At the r²SCAN ΔSCF on r²SCAN+rVV10 geometries level, a surface Co atom (bonded to 9 Co, and to 2 C of the adsorbate; 0.1 Å above the adsorbate-free surface's top heavy atom) beside intact adsorbed CoCp2 on Co(0001) (clean surface) (adsorbate coverage of 1.19 per nm²) (remark: its lab check passed, but had no case like this; partly dissociated, with a bond stretched by over 18%; at best metastable, as a reacted form is lower; about the mean of a spin-split line) shows a core-level Co 2p3/2 binding-energy shift (relative to the substrate's own line) of -0.12 eV, an initial-state part of the Co 2p3/2 shift (relative to the substrate's own line) of -0.10 eV and a final-state (screening) part of the Co 2p3/2 shift (relative to the substrate's own line) of -0.02 eV.